Calculated properties

Formula  Space group  Theory  Enthalpy of formation [eV per atom]
sodium lithium manganese oxide (NaLiMnO3)  No. 12  DFT (r2SCAN)  -2.1
K2AgCd3As3  P4/nmm  DFT (r2SCAN)  -0.4
sodium lithium tantalum oxide (NaLi4TaO5)  No. 12  DFT (r2SCAN)  -2.4
post-perovskite NaIrO3  -  DFT (r2SCAN)  -1.2
CrV2AsSe2  No. 63  DFT (r2SCAN)  -0.8
rubidium bismuth oxide (RbBiO2)  No. 15  hybrid DFT (HSE06)  -1.3
Bi2MnO3F3  Pc  r2SCAN+rVV10  -2.2
Ti2NiP2  Cmc21  DFT (r2SCAN)  -1.0